Simulation summary

Li2ZrMoO6 (space group R-3) | vdW-DF2 | calculated minimum direct band gap: 2.322 eV
BiS2 (space group C2/m) | PBE0@PBE | calculated minimum direct band gap: 2.554 eV